Computed values

| compound | space group | system | functional | remark | result |
|---|---|---|---|---|---|
| diamond cubic Si | Fd-3m | vacancy of Si next to interstitial H, charge 0, spin 1/2, about Cs symmetry, nucleus: Si with 4 Si at 2.35 to 2.36 Å, 5.89 Å from the atom with the most spin | PBEsol on HSE06 geometries | - | spin-up minus spin-down electron count in the atom's Voronoi cell 0.016 electrons |
| 4H-SiC | P6$_{3}$mc | Ni$_{Si}$ defect, 4H polytype, charge -1, spin 3/2, on the hexagonal site of Si, about C3v symmetry, nucleus: Si with 4 C at 1.85 to 1.90 Å, 3.08 Å from the atom with the most spin, mean of 3 alike | HSE06 hybrid DFT | - | spin-up minus spin-down electron count in the atom's Voronoi cell 0.015 electrons; PAW-sphere p spin population of the atom 0.002 electrons; integrated d spin density inside the atomic PAW sphere 0.005 electrons |
| monoclinic HfO2 | P21/c | La on Hf's site next to interstitial H, charge -1, spin 1/2, about C1 symmetry, nucleus: Hf with 7 O at 2.05 to 2.26 Å, 3.46 Å from the atom with the most spin | DD-PBE0 on HSE06 geometries | this charge is never the stable one | spin-up minus spin-down electron count in the atom's Voronoi cell 0.016 electrons |
| beta-Si3N4 | P63/m | O on N's site, charge -2, spin 1/2, on the N site with 3 Si at a mean 1.74 Å, about C1 symmetry, nucleus: Si with 1 O at 1.68 Å and 3 N at 1.79 to 1.83 Å, 2.92 Å from the atom with the most spin | r2SCAN on HSE06 geometries | this charge is never the stable one | spin-up minus spin-down electron count in the atom's Voronoi cell 0.173 electrons |